Simulation summary

Calculations on Ru substituting for Hf (Ru_Hf) in monoclinic HfO2 (μ_tot(q = +2) = 2 μB, μ_tot(q = +1) = 3 μB) with HSE06 (remark: a lower electronic state was found; such values missed their lab check) yield an effective phonon energy (charge +2, along the +2/+1 configuration coordinate) of 32 meV, a relaxation energy (charge +1, from the geometry of charge +2) of 1.48 eV, a Huang Rhys factor (charge +1, from the geometry of charge +2) of 55, an effective phonon energy (charge +1, along the +2/+1 configuration coordinate) of 23 meV and an emission width at 0 K (electron capture at charge +2) of 0.55 eV.